Simulation summary

an O vacancy with added H near the interface of amorphous HfO2 on amorphous InGaZn4O7, 0.1 Å into the amorphous InGaZn4O7 from interface 2 / DFT-HSE06 (remark: one site in one model; the passivant doesn't stay bonded at the defect; its depth differs with its charge) / M_tot (spin) for charge state +3 0.00 Bohr magnetons / minimum bond length at the H atom (H–O bond), charge state +3 0.961 angstrom / IAO partial charge on H (charge state +3) 0.39 e
interstitial hydrogen near the interfaces of a Hf0.5Zr0.5O2/SiO2 bilayer dielectric on Si(001), 2.8 Å into the amorphous SiO2 from interface 3, the second interface of SiO2 with Hf0.5Zr0.5O2, bonded to 1 O at charge +1, bonded to 1 Hf at charge -1, Fermi level at the VBM of Si, against H2 molecules / DFT-HSE06 (remark: one site in one model; not checked against measurements) / formation energy (q = +1) -0.12 eV / formation energy (q = -1) 1.34 eV
gas-phase DEA channel AlH(OH) + e⁻ → AlH⁻ + OH / PBE0-D3(BJ)//ωB97X-D3(BJ) (remark: not checked against measurements) / thermochemical threshold at 0 K 3.70 eV
initially bare Ni(110), after adsorbing 2.9 H per nm², 0.68 nm² cell / RPBE//r²SCAN+rVV10 (remark: its electronic state is in doubt; r2SCAN+rVV10 missed its lab check on level shifts) / electronic work function 4.33 eV / ΔΦ relative to the unmodified surface 0.02 eV
reaction Ta((CH3)3CNH)N* → TaN* + (CH3)3CNH* on N-terminated ε-TaN(10-11) / harmonic transition-state theory on r²SCAN+rVV10//rev-vdW-DF2 (remark: the same calculation in rev-vdW-DF2 missed its lab check on barriers; an earlier saddle may be higher) / log10 of the forward rate constant in s⁻¹ at 200 °C 5.0 / log10 of the forward rate constant in s⁻¹ at 300 °C 6.5 / log10 of the forward rate constant in s⁻¹ at 400 °C 7.5 / log10(k_rev/s⁻¹) at 300 °C, per site at unit coverages 6.4
reaction Al(C2H5)(EtCp)* → Al(EtCp)* + C2H5* on Al/Ir-terminated IrAl(110) / RPBE//rev-vdW-DF2 (remark: this method puts whole depositions too far uphill) / ΔEr (each adsorbed species calculated separately) -0.32 eV
amorphous Si3N4 with 4.3 NH2 and 4.3 NH per nm², reaction N-[C4H8O]* + Hf(NEtMe)4 → N-Hf(NEtMe)3* + [C4H8O]NEtMe* (Hf(NEtMe)4 = tetrakis(ethylmethylamido)hafnium) at a full inhibitor layer of butanal (bound by butanal → C4H8O*; 0.9 per nm²), 1.16 nm² cell / optB88-vdW//r²SCAN+rVV10 (remark: not checked against measurements; an unconfirmed saddle; its edge-sharing tetrahedra may be unusually reactive; one patch of a glass that a learned potential made; the slab has a lower form) / apparent activation energy relative to the separated reactants 0.89 eV
rutile GeO2 (space group P42/mnm), Sn on Ge's site, neutral, 1e20 defects/cm³ / PBEsol (partly with r²SCAN force constants) + T-matrix and Boltzmann transport (remark: the same calculation in r2SCAN missed its lab check) / ⟨τph-def⁻¹⟩ at 1.5 THz (mass difference only) 0.087 ns⁻¹ / ⟨τph-def⁻¹⟩ at 2 THz (mass difference only) 0.31 ns⁻¹ / ⟨τph-def⁻¹⟩ at 3 THz (mass difference only) 2.7 ns⁻¹ / ⟨τph-def⁻¹⟩ at 4 THz (mass difference only) 22 ns⁻¹ / ⟨τph-def⁻¹⟩ at 6 THz (mass difference only) 21 ns⁻¹ / ⟨τph-def⁻¹⟩ at 8 THz (mass difference only) 12 ns⁻¹